Computed values

RPBE ΔSCF on r2SCAN+rVV10 geometries run on bare RuAl(110), surface Ru atom (bonded to H, 6 Al and 4 Ru, and to Si of the adsorbate; 0.1 Å above the adsorbate-free surface's top heavy atom; one of 2 alike) beside reacted trisilylamine (split into H4NSi3 (on Al and Ru) and 5 × H (on Ru)), coverage 1.00 per nm² (remark: its lab check passed, but had no case like this; other products may be lower) finished: Ru 3d5/2 core-level shift with respect to the substrate line = 0.23 eV